Simulation summary

orthorhombic CoPd2Te2 (Ibam, #72) was studied in PBEsol, where its ρ(300 K) with SOC for 8 nm × 8 nm wire equals 29.3 μΩ-cm.
The (310) surface of HoAsO4 (I41/amd) was studied in r2SCAN, where its surface energy equals 0.92 J/m².